Within r2SCAN, P diffusion along the coincidence interface of Rh(111) with β-Si3N4(0001) (25:3 lattice match, 30° rotation, strains of 2% and 2% in Si3N4) (remark: this method missed its lab check; an idealized interface) is found to have a migration barrier of the pair of substitutional P and a vacancy on Rh sites (along [-101]) of 1.74 eV, a migration barrier of the pair of substitutional P and a vacancy on Rh sites (along [1-21]) of 1.74 eV, a migration barrier of the P interstitial or interstitialcy (along [-101]) of 1.04 eV and a migration barrier of the P interstitial or interstitialcy (along [1-21]) of 1.04 eV.